Calculated properties

- hexagonal Sc2Zn3Al (space group #194): DFT (r2SCAN) quadrupole coupling size (Zn) 8.33 MHz, highest NQR line (Zn) 2.50 MHz, field gradient Vzz (Al) 1.06 ×10²¹ V/m², field gradient's asymmetry (Al) 0.00, quadrupole coupling size (Al) 3.76 MHz, highest NQR line (Al) 1.13 MHz
- orthorhombic TiV2Al3 (space group #65): DFT (r2SCAN) quadrupole coupling size (V) 2.65 MHz, highest NQR line (V) 0.560 MHz
- KNaWBr6 (space group P-31c): r²SCAN+U+rVV10 quadrupole coupling size (Na) 0.628 MHz, highest NQR line (Na) 0.314 MHz, field gradient Vzz (W) 29.3 ×10²¹ V/m², field gradient's asymmetry (W) 0.00, field gradient Vzz (Br) 28.7 ×10²¹ V/m², field gradient's asymmetry (Br) 0.23
- monoclinic CaCuZn (space group #12): DFT (r2SCAN) quadrupole coupling size (Cu) 10.6 MHz, highest NQR line (Cu) 5.52 MHz, field gradient Vzz (Zn) -1.33 ×10²¹ V/m², field gradient's asymmetry (Zn) 0.66, quadrupole coupling size (Zn) 3.93 MHz, highest NQR line (Zn) 1.10 MHz